Calculated properties

crystal	case	method	remark	result
HfO2 (amorphous, bare surface)	reaction [C6H5N]H* + HfCl4 → [C6H5N]HfCl3* + HCl at a full inhibitor layer of aniline (bound by aniline → C6H6N* + H*; 1.7 per nm²), less one molecule per cell,, supercell area of 1.19 nm²	r²SCAN+rVV10	not checked against measurements; one patch of a glass that a learned potential made; the reference layer relaxed to a lower form	reaction energy (from the separated reactants to the separated products) -1.30 eV
(0001) surface of wurtzite CoO bearing 5.7 bridging OH groups per square nanometre, representing cobalt native oxide	reaction O-H* + MoO2Cl2 → O-MoO2Cl* + HCl at a full inhibitor layer of acetylacetone (enol) (bound by Hacac + OH* → C5H7O2* + H2O; 2.8 per nm²), less one molecule per cell,, supercell area of 1.40 nm²	optB88-vdW//r²SCAN+rVV10	not checked against measurements; other bonds change too; this method nearly closes the oxide's gap	reaction energy (from the separated reactants to the adsorbed products) -2.96 eV; reaction energy (from the separated reactants to the separated products) -2.43 eV